{"formula": "amorphous InGaZnO4 of low density (4.75 g/cm³)", "case": "O atom (bonded to 1 In, 1 Ga and 1 Zn; 3.09 Å from the defect) at an O vacancy (charge +2; the missing O was bonded to 1 In and 2 Zn; nearest metals In at 2.3 Å, Zn at 2.5 Å, Zn at 2.8 Å, Ga at 3.2 Å and Ga at 3.4 Å)", "xc": "LAK on r2SCAN geometries", "remark": "such values missed their lab check; a learned potential made the glass", "electric quadrupole coupling constant C_Q of the O-17 nucleus [MHz]": 3.32}